Calculated properties

HSE06 ΔSCF on r2SCAN+rVV10 geometries predicts that a surface Ga atom (bonded to 3 O, and to N of the adsorbate; 1.9 Å below the adsorbate-free surface's top heavy atom) beside intact adsorbed Ta(NMe2)5 on bare amorphous InGaZnO4 (coverage 0.86 per nm²) (remark: its lab check passed, but had no case like this; one small patch, and a learned potential made the glass; partly dissociated, with a bond stretched by over 18%; at best metastable, as a reacted form is lower; a bond of the surface opens) has a Ga 2p3/2 core-level shift with respect to the substrate line of -0.22 eV.